formula, space group, case, theory, result
Zn2SnSiN4, "Pc, no. 7", carriers: holes, hybrid DFT (HSE06), hole mass m_h along the lowest-mass direction with the HSE06 hybrid functional 0.75 m_e; HSE06-calculated hole mass m_h along the highest-mass direction 1.55 m_e; assured valence-band density of states effective mass at the HSE06 level 0.94 m_e; HSE06 hole complexity factor 1.0; assured valence-band Fermi surface complexity factor N_v*K* from HSE06 1.0; minimum vertical separation between the two highest valence bands near the VBM (HSE06) 0.07 eV
MoPt3Si4, Pnma, (210) surface, DFT (r2SCAN), surface energy σ 1.9 J m⁻²
TaSb3O7, "C222_1, no. 20", -, hybrid DFT (HSE06), magnetic moment per atom 0.0 μ_B/atom
HfCoGa5, P4/mmm, -, DFT (r2SCAN), magnetic moment per atom 0.0 μ_B/atom
Sc2Zr8O19, "P-4m2, no. 115", -, DFT (r2SCAN), volume 11 A^3/atom
thortveitite-type scandium digermanate, "C2/m, no. 12", -, "r²SCAN, harmonic", "r2SCAN-calculated lowest optical vibrational frequency at Γ (minus sign for imaginary modes) 32 1/cm; r2SCAN maximum zone-center phonon frequency without the nonanalytic correction 1031 1/cm; lowest cell-doubling phonon frequency (r2SCAN, negative if imaginary) -44 1/cm; max. imag. phonon freq. (r2SCAN, listed as negative, 0 if none) -44 1/cm; highest phonon frequency calculated with r2SCAN 1077 1/cm"
ThIrAl, P-62m, -, DFT (r2SCAN), theoretical density 12.10 g/cm3; energy relative to competing phases -72 meV per atom; cohesive energy E_c 6.56 eV/atom; N(E_F) 0.51 per eV per atom
Sb7(PF6)F34, "P-1, no. 2", -, hybrid DFT (HSE06), calculated band gap including spin-orbit coupling 5.89 eV